crystal  system  method  remark  vacancy-assisted diffusion activation energy measured from the Ta self-diffusion value (difference of migration barriers, less the binding to the vacancy) [eV]
substitutional potassium on an tantalum site in a-Ta39Al14N47  mean across local environments, one per site  PBEsol on r2SCAN geometries  not checked against measurements; a learned potential made the glass; other atoms move most in some hops; some hops don't start from their lowest state; some hops differ from the host atom's; only 2 sites gave a value; sites were chosen for an easy hop of the host's atom  -1.06